DFT results

Formula; Symmetry; Case; experiment; Theory; Remark; Result
Mn2GeAl; P4/mmm; -; -; HSE06 hybrid DFT; doubtful: it includes the strain energy of another functional's geometry; heat of formation 0.35 eV per atom
Fe5Ir; P4/mmm; -; -; DFT (PBEsol); -; calculated E_gap 0.00 eV
LiCdBN2; I-4m2; -; -; AM05+U; -; total (electronic + ionic) dielectric constant 8.7
Hf6NO; P-3, No. 147; +2% biaxial strain in the (0001) plane; -; r2SCAN meta-GGA; -; "a 5.675 angstrom; length of lattice vector c 15.22 angstrom; volumetric mass density 12.92 g/cm^3; mean nearest-neighbour distance 2.246 angstrom; min. N–1NN distance 2.231 angstrom; longest N–neighbour distance in the first coordination sphere 2.253 angstrom"
ZrTaS2Te2; P3m1, No. 156; -1.2% uniaxial strain along [1-100]; -; r2SCAN+D3(BJ); -; volume per atom 24.6 Å^3/atom
ScAgSe2; C2/m; -; -; r2SCAN meta-GGA; -; CBM effective mass 0.84 m_e
hafnium vanadium molybdenum nitride (HfVMo2N4); P3m1, No. 156; -; -; PBEsol+DMFT; -; "maximum PM-phase persistent d-shell moment 0.498 μ_B; largest unscreened (instantaneous) d-shell local moment 1.793 μ_B; quasiparticle mass enhancement 1.449"
Ca6SO2Cl6; P-31m, No. 162; -; -; DFT-LDA; -; direction-averaged hole mass mh (harmonic mean) 1.251 m_e
HgBe7S6Se2; P3m1, No. 156; -; -; PET-OMat-S (machine-learned potential); -; bulk modulus K 79 GPa
C4H12Si; Pnma; at 8 GPa; -; HSE06+D3; -; calculated lowest direct band-gap energy E_dir 7.893 eV
Cu5Au2Al; I4/mmm; on the lattice of Cu5Zn2Al; -; DFT (PBEsol); -; "C33 249.9 GPa; C44 109.9 GPa; Hill-averaged Poisson ratio 0.371; polycrystalline longitudinal sound velocity 5.122 km s⁻¹; S-wave velocity of the polycrystalline material 2.321 km s⁻¹; Debye temperature from elastic constants 339.0 K"
rock salt cadmium(II) telluride; Fm-3m, No. 225; +1.6% uniaxial strain along [001]; -; DFT (PBEsol); -; "electronic DOS in a window of about ±0.2 eV centered on the Fermi energy 0.460 states/eV per atom; average electron speed at the Fermi level 5.948 10⁵ m/s; strain energy 1.494 meV per atom; uniaxial stress σ (positive in tension) 1.167 GPa"
dibismuth tetroxide (BiO2); P42/mnm, No. 136; -; BiO2 (monoclinic, C2/c): optical gap 2.0 eV (powder, UV-Vis diffuse reflectance); HSE06 hybrid DFT; -; calculated E_gap 0.00 eV
LaCN2Cl; P21/m, No. 11; -2.4% biaxial strain in the (001) plane; -; vdW-DF; doubtful; direction-averaged hole mass mh (harmonic mean) 2.117 m_e
Ru2CoPt4Cu; P4/mmm; -0.5% biaxial strain in the (001) plane; -; HSE06 hybrid DFT; -; calculated E_gap 0.00 eV
BaNi3 intermetallic; R-3m, No. 166; -; -; r2SCAN meta-GGA; -; volume per atom 19.2 Å^3/atom